According to r2SCAN+SOC, the point defect Pb_Ga in CaZn₂GaSi [I-4m2] (1 out of 5) has a density of states within about 0.4 eV of the Fermi level of 0.244 states/eV per atom. According to r2SCAN+rVV10, the point defect Co_Pd (next to 7 In, 6 Pd and 1 Zn) in Pd₆ZnIn₅ [C2/m] (1 out of 12) has a density of states within about 0.4 eV of the Fermi level of 0.322 states/eV per atom, a spin polarisation near the Fermi level of -5.54 % and a largest spin moment on one atom of 1.768 μB. According to hybrid DFT (HSE06), Ti₂W₁₀Al₃Cu [Fmm2] has a formation energy of 0.0 eV per atom. According to DFT (r2SCAN), the point defect Te_Sb⁰ in Na₂AcSbTe₄ [P2/m] (32-atom simulation cell) has a mean outward shift of the defect site's first shell of neighbours of 0.025 Å and a largest shift of a host atom of 0.086 Å. At the hybrid DFT (HSE06) level, a (10-10) slab of ScZnIn [P-62m] (thickness t = 19.7 Å) shows a work function of 4.0 eV. At the rev-vdW-DF2 level, Rh5InAl4 [P4/mmm] shows a density of states within about 0.4 eV of the Fermi level of 0.263 states/eV per atom. According to hybrid DFT (HSE06), PdNiGe₂ [P2₁/m] has a calculated band gap of 0.0 eV. According to vdW-DF, ordered Hf₀.₅Zr₀.₅PdGe₂ [P4mm] has a density of states within about 0.4 eV of the Fermi level of 0.538 states/eV per atom. At the HSE06+D3(BJ) level, the point defect V_Pt⁰ (site 5 of 5) in ordered PtS₀.₂Se₁.₆Te₀.₂ [P3m1] (45-atom host supercell, chemical potentials taken from the elemental phases) (remark: doubtful: it includes the strain energy of another functional's geometry) shows a formation energy of 3.5 eV. According to HLE17, the point defect Cd_In in Pt₂InS₃ [P-3m1] (Cd doping level: 16.7%) has a density of states within about 0.4 eV of the Fermi level of 0.305 states/eV per atom. At the hybrid DFT (HSE06) level, the (001) surface of Al2VO5 [Cmcm] (14.3 Å film) shows a largest spin moment on one atom of 0.858 μB. According to hybrid DFT (HSE06), La substituting for Y (8-fold site) in Y3TaO7 [Cmcm] (1 in 12) has a calculated widest gap near the Fermi level of 5.241 eV and a calculated gap between filled and empty levels of 5.241 eV.